Simulation summary

hexagonal CoFe3Ta2 (space group P63/mmc, No. 194), (10-10) slab, film 8.1 angstroms in thickness; PBEsol; surface energy: 3.3 J/m²
monoclinic Pt4La3Ge2 (space group C2/m, No. 12), (1 1 0) slab, film 8.0 angstroms in thickness; MACE-MPA-0 (machine-learned potential); surface energy: 1.0 J/m²
orthorhombic GaFrP (space group Immm, No. 71), (1 0 0) slab, film 3.9 angstroms in thickness; HSE06 (remark: doubtful: it includes the strain energy of another functional's geometry); surface energy: 0.4 J/m²
orthorhombic AlGa2N3 (space group C2221, No. 20), (1 1 0) slab, film 4.2 angstroms in thickness; PBEsol; surface energy: 3.5 J/m²